crystal, symmetry, case, method, remark, result
Li4Mg3Te3I4, "R3, #146", temperature: 300, "Boltzmann equation in PET-MAD, on a structure that the potential relaxed and DFT didn't", -, "average phonon thermal conductivity at room temperature from Boltzmann transport with an ML potential 2.10 W/m-K; largest eigenvalue of the κl tensor at room temperature (MLIP + BTE) 2.17 W/m-K; phonon thermal conductivity κph in the direction where it is lowest, from the Boltzmann equation with an ML potential at room temperature 2.06 W/m-K; highest-to-lowest directional ratio of lattice thermal conductivity κl at room temperature obtained by solving the BTE with a machine learning potential (MLP) 1.05; directionally averaged lattice thermal conductivity κL of the isotopically pure crystal at room temperature from the phonon BTE with an ML potential 2.11 W/m-K; MLIP-BTE average phonon linewidth normalized by frequency at room temperature 3.14 %"
LuBiS3, "P2_1/m, #11", temperature: 300, "Boltzmann equation in PET-MAD, on a structure that the potential relaxed and DFT didn't", -, "average phonon thermal conductivity at room temperature from Boltzmann transport with an ML potential 2.27 W/m-K; largest eigenvalue of the κl tensor at room temperature (MLIP + BTE) 3.40 W/m-K; phonon thermal conductivity κph in the direction where it is lowest, from the Boltzmann equation with an ML potential at room temperature 1.22 W/m-K; highest-to-lowest directional ratio of lattice thermal conductivity κl at room temperature obtained by solving the BTE with a machine learning potential (MLP) 2.79; directionally averaged lattice thermal conductivity κL of the isotopically pure crystal at room temperature from the phonon BTE with an ML potential 2.27 W/m-K; MLIP-BTE average phonon linewidth normalized by frequency at room temperature 2.58 %"
Mg4NiO5, "R-3m, #166", temperature: 300, "Boltzmann equation in PET-OMat, on a structure that the potential relaxed and DFT didn't", without scattering by spins, "average phonon thermal conductivity at room temperature from Boltzmann transport with an ML potential 16.98 W/m-K; largest eigenvalue of the κl tensor at room temperature (MLIP + BTE) 19.13 W/m-K; phonon thermal conductivity κph in the direction where it is lowest, from the Boltzmann equation with an ML potential at room temperature 12.69 W/m-K; highest-to-lowest directional ratio of lattice thermal conductivity κl at room temperature obtained by solving the BTE with a machine learning potential (MLP) 1.51; directionally averaged lattice thermal conductivity κL of the isotopically pure crystal at room temperature from the phonon BTE with an ML potential 18.37 W/m-K; 300 K lattice thermal conductivity (LTC) along a from the Peierls–Boltzmann equation using a machine-learned potential 19.13 W/m-K"
ScAlSe3, R3m, temperature: 300, "Boltzmann equation in PET-MAD, on a structure that the potential relaxed and DFT didn't", -, "average phonon thermal conductivity at room temperature from Boltzmann transport with an ML potential 11.50 W/m-K; largest eigenvalue of the κl tensor at room temperature (MLIP + BTE) 16.16 W/m-K; phonon thermal conductivity κph in the direction where it is lowest, from the Boltzmann equation with an ML potential at room temperature 2.16 W/m-K; highest-to-lowest directional ratio of lattice thermal conductivity κl at room temperature obtained by solving the BTE with a machine learning potential (MLP) 7.50; directionally averaged lattice thermal conductivity κL of the isotopically pure crystal at room temperature from the phonon BTE with an ML potential 12.06 W/m-K; MLIP-BTE average phonon linewidth normalized by frequency at room temperature 0.90 %"
Co4Sn3Ge3Te6, R-3, temperature: 300, "Boltzmann equation in PET-MAD, on a structure that the potential relaxed and DFT didn't", -, "average phonon thermal conductivity at room temperature from Boltzmann transport with an ML potential 2.99 W/m-K; largest eigenvalue of the κl tensor at room temperature (MLIP + BTE) 3.38 W/m-K; phonon thermal conductivity κph in the direction where it is lowest, from the Boltzmann equation with an ML potential at room temperature 2.80 W/m-K; highest-to-lowest directional ratio of lattice thermal conductivity κl at room temperature obtained by solving the BTE with a machine learning potential (MLP) 1.21; directionally averaged lattice thermal conductivity κL of the isotopically pure crystal at room temperature from the phonon BTE with an ML potential 3.05 W/m-K; MLIP-BTE average phonon linewidth normalized by frequency at room temperature 0.84 %"
LaNb3S6, P6322, temperature: 300, "Boltzmann equation in PET-MAD, on a structure that the potential relaxed and DFT didn't", -, "average phonon thermal conductivity at room temperature from Boltzmann transport with an ML potential 6.04 W/m-K; largest eigenvalue of the κl tensor at room temperature (MLIP + BTE) 6.94 W/m-K; phonon thermal conductivity κph in the direction where it is lowest, from the Boltzmann equation with an ML potential at room temperature 4.25 W/m-K; highest-to-lowest directional ratio of lattice thermal conductivity κl at room temperature obtained by solving the BTE with a machine learning potential (MLP) 1.63; directionally averaged lattice thermal conductivity κL of the isotopically pure crystal at room temperature from the phonon BTE with an ML potential 6.13 W/m-K; MLIP-BTE average phonon linewidth normalized by frequency at room temperature 0.64 %"
Mg2Pt3O8, "P4_332, #212", temperature: 300, "Boltzmann equation in PET-MAD, on a structure that the potential relaxed and DFT didn't", -, "average phonon thermal conductivity at room temperature from Boltzmann transport with an ML potential 17.78 W/m-K; largest eigenvalue of the κl tensor at room temperature (MLIP + BTE) 17.78 W/m-K; phonon thermal conductivity κph in the direction where it is lowest, from the Boltzmann equation with an ML potential at room temperature 17.78 W/m-K; highest-to-lowest directional ratio of lattice thermal conductivity κl at room temperature obtained by solving the BTE with a machine learning potential (MLP) 1.00; directionally averaged lattice thermal conductivity κL of the isotopically pure crystal at room temperature from the phonon BTE with an ML potential 17.88 W/m-K; MLIP-BTE average phonon linewidth normalized by frequency at room temperature 0.62 %"
ZrSn7O16, "P2/m, #10", temperature: 300, "Boltzmann equation in PET-MAD, on a structure that the potential relaxed and DFT didn't", -, "average phonon thermal conductivity at room temperature from Boltzmann transport with an ML potential 29.60 W/m-K; largest eigenvalue of the κl tensor at room temperature (MLIP + BTE) 41.48 W/m-K; phonon thermal conductivity κph in the direction where it is lowest, from the Boltzmann equation with an ML potential at room temperature 22.91 W/m-K; highest-to-lowest directional ratio of lattice thermal conductivity κl at room temperature obtained by solving the BTE with a machine learning potential (MLP) 1.81; directionally averaged lattice thermal conductivity κL of the isotopically pure crystal at room temperature from the phonon BTE with an ML potential 31.02 W/m-K; MLIP-BTE average phonon linewidth normalized by frequency at room temperature 0.82 %"
CuIn2PS2, "Cmc2_1, #36", temperature: 300, "Boltzmann equation in PET-MAD, on a structure that the potential relaxed and DFT didn't", -, "average phonon thermal conductivity at room temperature from Boltzmann transport with an ML potential 6.11 W/m-K; largest eigenvalue of the κl tensor at room temperature (MLIP + BTE) 7.13 W/m-K; phonon thermal conductivity κph in the direction where it is lowest, from the Boltzmann equation with an ML potential at room temperature 4.97 W/m-K; highest-to-lowest directional ratio of lattice thermal conductivity κl at room temperature obtained by solving the BTE with a machine learning potential (MLP) 1.43; directionally averaged lattice thermal conductivity κL of the isotopically pure crystal at room temperature from the phonon BTE with an ML potential 6.13 W/m-K; MLIP-BTE average phonon linewidth normalized by frequency at room temperature 2.29 %"
Ta2VO6, "P4_2/mnm, #136", temperature: 300, "Boltzmann equation in PET-OMat, on a structure that the potential relaxed and DFT didn't", -, "average phonon thermal conductivity at room temperature from Boltzmann transport with an ML potential 8.61 W/m-K; largest eigenvalue of the κl tensor at room temperature (MLIP + BTE) 9.26 W/m-K; phonon thermal conductivity κph in the direction where it is lowest, from the Boltzmann equation with an ML potential at room temperature 7.29 W/m-K; highest-to-lowest directional ratio of lattice thermal conductivity κl at room temperature obtained by solving the BTE with a machine learning potential (MLP) 1.27; directionally averaged lattice thermal conductivity κL of the isotopically pure crystal at room temperature from the phonon BTE with an ML potential 8.61 W/m-K; MLIP-BTE average phonon linewidth normalized by frequency at room temperature 2.50 %"
NiGe5As4, "I-4, #82", temperature: 300, "Boltzmann equation in PET-MAD, on a structure that the potential relaxed and DFT didn't", "without scattering by electrons; metallic, and in good metals electrons carry most of the heat; the lattice part leaves out scattering by electrons, so may be too high", "average phonon thermal conductivity at room temperature from Boltzmann transport with an ML potential 12.89 W/m-K; largest eigenvalue of the κl tensor at room temperature (MLIP + BTE) 13.47 W/m-K; phonon thermal conductivity κph in the direction where it is lowest, from the Boltzmann equation with an ML potential at room temperature 12.60 W/m-K; highest-to-lowest directional ratio of lattice thermal conductivity κl at room temperature obtained by solving the BTE with a machine learning potential (MLP) 1.07; directionally averaged lattice thermal conductivity κL of the isotopically pure crystal at room temperature from the phonon BTE with an ML potential 13.22 W/m-K; 300 K lattice thermal conductivity (LTC) along a from the Peierls–Boltzmann equation using a machine-learned potential 12.60 W/m-K"
Ca2Sc2Hf5Ni6Sn5Bi2Te2, "I-4m2, #119", temperature: 300, "Boltzmann equation in PET-MAD, on a structure that the potential relaxed and DFT didn't", -, "average phonon thermal conductivity at room temperature from Boltzmann transport with an ML potential 6.04 W/m-K; directionally averaged lattice thermal conductivity κL of the isotopically pure crystal at room temperature from the phonon BTE with an ML potential 6.38 W/m-K; MLIP-BTE average phonon linewidth normalized by frequency at room temperature 1.10 %; off-diagonal share of the lattice thermal conductivity at room temperature in an MLIP-based BTE calculation 2.94 %; 4ph share of the total scattering rate of heat-carrying phonons at room temperature (phonon BTE with an ML potential) 5.3 %; phonon mean free path at 50% cumulative lattice thermal conductivity at room temperature (BTE, machine-learning potential) 33.1 nm"